Calculated properties

the reaction Al(N(CH3)2)2(acac)* → Al(N(CH3)2)2* + acac* on Al/Cu-terminated η2-CuAl(001) (axes b < c < a), acac: acetylacetonate by rev-vdW-DF2 (remark: this method puts whole depositions too far uphill) → reaction energy with each species adsorbed separately 0.19 eV
a rearranged form of hydroxylated tetragonal SrTiO3(001), SrO-ended, with OH that bridge two Sr and lattice OH, after replacing 1.7 OH per nm² by Br, 1.21 nm² cell by RPBE//r²SCAN+rVV10 → vacuum level offset between the modified and unmodified surfaces (modified minus unmodified), referenced to the bulk-like region of the slab 1.56 eV
non-crystalline WO3, reaction W-O + H2S → W-SH + H-O of one molecule with one W-O bond, site selected as typical, W–O distance 2.02 Å, first shell of 5 O for the attacked W and 2 W for the leaving O, W–O–W = 170° by transition-state theory on r²SCAN+rVV10 (remark: not checked against measurements; a learned potential made the glass; other bonds change too; its cells are open ones, with large voids; may be several orders of magnitude too high; the search is unsure in glasses with a metal; rough, as the saddle's unstable mode wasn't resolved; the attacked bond doesn't fully break; no tunnelling or back reaction) → lg k at 25 °C (rate constant k in s⁻¹, reactant molecule already beside the bond) -7.1, log10 of the reaction rate per bond in s⁻¹ at 25 °C, in equilibrium with the gas at 1 bar -7.1
hydroxylated α-Al2O3(1-102) slab bearing 4.1 terminal and 4.1 bridged OH per square nanometer of surface, band of the O-H stretch of OH bonded to Al (one mode per cell) at the reacting site before the step O-H* + SiMe3(NMe2) → O-SiMe3* + HNMe2, supercell cross-section 1.2 nm² by rev-vdW-DF2 → d_avg of the bonds involved in the stretching mode 0.969 Å
one Ti adatom on strained Cu(100) (ε_xx = ε_yy = +1.5%) by transition-state theory on RPBE with r²SCAN+rVV10's prefactor (remark: not checked against measurements; the prefactor is assumed, and may be tenfold off) → atomic exchange rate per path, adatom with surface atom, at 25 °C 76000 s⁻¹, atomic exchange rate per path, adatom with surface atom, at 100 °C 2.6e+06 s⁻¹, atomic exchange rate per path, adatom with surface atom, at 250 °C 1.5e+08 s⁻¹, atomic exchange rate per path, adatom with surface atom, at 400 °C 1.4e+09 s⁻¹
GaAl7N8 (space group Cm), Nb on Ga's site, an ordered alloy by HSE06 hybrid DFT (remark: less sure for a partly filled d or f shell; the host's gap may be too narrow) → charge-state transition level (2+/1+) referenced to the VBM 2.71 eV, charge-state transition level (2+/1+) under the CBM 2.51 eV, charge-state transition level (1+/0) referenced to the VBM 3.50 eV, donor ionization energy (1+/0) 1.73 eV, acceptor ionization energy (0/1-) 5.02 eV, charge-state transition level (0/1-) under the CBM 0.21 eV
tetragonal P4mm PbZr0.5Ti0.5O3(001) ferroelectric capacitor with Pt(001) electrodes under short-circuit boundary conditions, 16 cation planes thick, ending in (Zr,Ti)O2 below and PbO above, ordered alloy, fcc Pt strained to fit the film, abrupt single-domain model, polarized toward the top interface by HSE06 band edges on the r²SCAN+rVV10 line-up (remark: this method missed its lab check) → Φ_n (P pointing away from the interface) 1.74 eV, electron injection barrier at the electrode to which the polarization points 1.50 eV, depth of the valence-band maximum below the electrode Fermi level (P away from the interface) 1.80 eV, hole SBH at the interface on the head side of the polarization vector 2.03 eV
bare ruthenium (0001) substrate, band of the umbrella of CH3 bonded to three Ru (one mode per cell) at the reacting site after the step GaMe3 → GaMe2* + Me*, supercell cross-section 1.0 nm² by r²SCAN+rVV10 (remark: not checked against measurements; the product may have lower forms) → IR intensity per cell with the field normal to the surface 12 km/mol
TS2 of HO2⁻-mediated oxidation of the Si-Si bond in the SiH(SiH3)2-SiH3 cluster (silicon model) in aqueous solution, 4 further explicit waters, etchant at 1 mol/L, multistep oxidation; at this point: Si-O forms, Si-Si breaks, O-O breaks and H transfer by ωB97M-V/SMD//B3LYP-D4 → Wiberg bond index of the Si–Si bond to the leaving group 0.65, IAO partial charge of the central Si -0.02 e, IAO charge q(Si) of the leaving atom 0.69 e, Si-O WBO (bond being formed) 0.18
1.3×10²¹ cm⁻³ S-doped SiC (polytype 4H, P63mc, C-site dopant fraction 2.78%), neutral dopants in a periodic cell, on a hexagonal site adjacent to 4 Si, pure-host r2SCAN lattice, site symmetry m, spin-orbit coupling excluded by HSE06 on r²SCAN geometries (remark: not checked against measurements; another form is close in energy, and other methods may prefer it) → calculated E_LUMO − E_HOMO of the doped cell over the sampled k-points 0.700 eV
interstitial H in non-crystalline In2O3, per-site values, averaged by HISS + transition-state theory with r²SCAN prefactors (remark: a learned potential made the glass; not checked against measurements; leaves out hops that are too fast for the theory, which lowers the mean) → log10 proton hopping rate [s⁻¹], lowest-E_a jump to a neighboring O, charge +1, 400 °C 8.7
α-In2Se3-type monolayer Al2SeTe2 (Se-Al-Te-Al-Te, bottom to top), polar form = fourfold metal below, reversed form = fourfold metal above, evaluated at the polar form's lattice by DFT-LDA (remark: not checked against measurements) → electrostatic potential step ΔV (upper minus lower vacuum) 1.632 V
HI* dissociation into H* and I* on CO-covered Rh(111) (CO coverage 9.9 nm⁻²), cell cross-section 1.01 nm^2 by harmonic transition-state theory on rev-vdW-DF2 (remark: this method missed its lab check on clean surfaces' barriers; any barrier to entering the layer is left out) → log10 of the unblocked reaction probability per gas-surface encounter at 300 °C (no blocking by the layer) -2.9
clean GaP(001)-2×4 with mixed dimers, reaction Si2H6(g) → SiH3* + SiH3* (dissociative adsorption; SiH3 goes to the Ga atom and SiH3 to the P atom) at the two atoms of one dimer (bare Ga and bare P), slab area 2.36 nm² per cell by r²SCAN+rVV10 (remark: charges from the smooth valence density) → net Bader charge of the reacting Ga at the TS 0.48 e, net Bader charge of the reacting P at the TS -0.94 e
CdS (space group F-43m), in tension along [111], other stresses relaxed by r2SCAN meta-GGA → elastic strain energy per atom under a tensile strain of 15% 123.5 meV per atom, elastic strain energy per atom under a tensile strain of 16.7% 149.8 meV per atom, elastic strain energy per atom under a tensile strain of 17.5% 162.8 meV per atom, elastic strain energy per atom under a tensile strain of 18.1% 172.6 meV per atom, elastic strain energy per atom under a tensile strain of 18.8% 182.2 meV per atom, elastic strain energy per atom under a tensile strain of 20% 200.2 meV per atom
chlorine-terminated Ge(001)-2×1 surface, reaction SiH2(g) + Cl* → SiH2Cl* (insertion in a surface bond) at a surface Ge atom, periodic surface cell, 2.56 nm² by rev-vdW-DF2//r²SCAN+rVV10 (remark: not checked against measurements; a barrierless path may exist; a lower path may exist; other bonds change too) → energy barrier measured from the start of the path 0.97 eV, ΔE‡_rev 2.19 eV
hydroxylated m-HfO2(-111) surface with terminal OH, bridging OH and H2O coverages of 2.3, 2.3 and 2.3 nm⁻², C atom (bonded to 3 F and C; one of 2 alike) of intact adsorbed hexafluoroacetylacetone (enol), θ = 0.76 nm⁻² by r²SCAN on r²SCAN+rVV10 geometries (remark: at best metastable, as a reacted form is lower; a bond of the surface opens) → Bader charge on C in the ground state 1.83 e, Bader charge of C with the core hole (hole charge included) 0.92 e, adsorbate Bader electron gain in the core-hole state (overstates charge transfer) 0.19, initial-state C 1s CLS range over like atoms (max − min) 0.05 eV
shorted FeCAP made of (001)-oriented Pca21 Hf0.5Zr0.5O2 and (111)-oriented, titanium-terminated TiN electrodes, 8 cation planes thick, ordered alloy, rock-salt TiN strained to fit the film, abrupt single-domain model, polarization counted from cubic fluorite, with W in place of all the outermost cations and 1 O added for each outermost cation at its top interface, at the bottom electrode by LDA on r²SCAN+rVV10 geometries (remark: the same calculation in r2SCAN+rVV10 missed its lab check; sensitive to spin; includes any change in the interface's bonding) → change in the interfacial barrier E_C − E_F on ferroelectric switching (P away from minus toward the electrode) 0.61 eV
amorphous In-Ga-Zn-O (In:Ga:Zn = 10:1:1), O atom (bonded to 2 In and 1 Ga; 3.45 Å from the defect) at an O vacancy (charge 0; the missing O was bonded to 4 In; nearest metals In at 1.5 Å, In at 1.9 Å, In at 2.4 Å, In at 2.6 Å and In at 3.7 Å) by r2SCAN meta-GGA (remark: not checked against measurements; a learned potential made the glass; includes a lasting rearrangement of the glass; with the core hole its sign may differ) → initial-state O 1s core-level binding energy shift relative to the O average in the defect-free film -0.01 eV, initial-state O 1s core-level binding energy shift relative to the same atom in the defect-free structure 0.32 eV
abstraction reaction CrO2Cl2 + SiH3 → CrO2Cl + SiH3Cl in the gas phase by ωB97X-D3(BJ) → activation entropy at 298 K and 1 bar relative to the separated reactants on the doublet surface -131.2 J/(mol K), ΔE_ZPE (doublet TS minus separated reactants) 1.6 kJ mol⁻¹
a-SiO2 with F at an areal density of 4.1 × 10¹⁴ cm⁻², etch step (*O)SiF3 + H2O(g) → *OH + SiF3(OH)(g) (H2O breaking the last Si-O back bond; once the site has reacted with 2 HF), reaction site: Si, initial bonds to F: 1.56, 1.57 and 1.57 Å, to O: 1.60 Å, bond broken: 1.60 Å, cell area: 1.45 nm² by r²SCAN+rVV10 (remark: one edge is a state of the slab's back; one patch of a glass that a learned potential made; one site of one small amorphous model; the surface is metastable, as it has a lower form) → lowest unoccupied eigenvalue of the reacted slab, referenced to the vacuum level, with no gas-phase products present -1.99 eV
AuAl2 intermetallic (space group Fm-3m), titanium diffusing by the vacancy mechanism, Al-site substitutional–vacancy pair, vacancy also on the Al site by RPBE on r²SCAN geometries (remark: the same calculation in r2SCAN missed its lab check) → activation energy of diffusion at a fixed vacancy concentration 0.88 eV
amorphous In-Zn-O with In:Zn = 5:1, In atom (bonded to 6 O; 3.29 Å from the defect) at interstitial H (charge -1; as H on metal; nearest metals Zn at 1.8 Å, In at 2.0 Å, In at 3.3 Å, In at 3.3 Å and In at 3.4 Å) by r2SCAN meta-GGA (remark: not checked against measurements; a learned potential made the glass; usually not the lowest form at this charge; without the cell's charged background, about 0.2 eV higher per unit of positive charge; with the core hole its sign may differ) → initial-state In 1s core-level binding energy shift relative to the In average in the defect-free film 0.03 eV, initial-state In 1s core-level binding energy shift relative to the same atom in the defect-free structure 0.07 eV
o-phase Hf0.5Zr0.5O2(100) on an amorphous SiO2 layer, O atom (bonded to 1 Zr at 1.93 Å and 1 Hf at 1.94 Å with an angle of 126°; 2.5 Å from the defect's centre; 0.5 Å into the orthorhombic Hf0.5Zr0.5O2 from the interface) at an O vacancy (charge 0; 3.0 Å into the orthorhombic Hf0.5Zr0.5O2 from the interface) in a stack by PBEsol ΔSCF on HSE06 geometries (remark: atoms' shifts narrowly missed their lab check; one small model of the interface; the alloy is an ordered stand-in) → O 1s BE shift vs. the same atom without the defect -0.05 eV, contribution of initial-state effects to the oxygen 1s XPS shift compared with the same atom without the defect 0.07 eV, final-state (screening) contribution to the O 1s binding energy shift relative to the same atom in the defect-free structure -0.12 eV